compound  system  method  binding energy of the Cu 2p3/2 photoemission line (zero at the Fermi level, calibrated using one measured line) [eV]  Cu 2p3/2 CLS relative to the substrate component [eV]
Cu(100) (clean surface)  surface Cu atom (bonded to 8 Cu, and to O of the adsorbate; 0.1 Å above the adsorbate-free surface's top heavy atom) beside intact adsorbed H2O, coverage 0.99 per nm²  RPBE ΔSCF on r2SCAN+rVV10 geometries  932.33  -0.48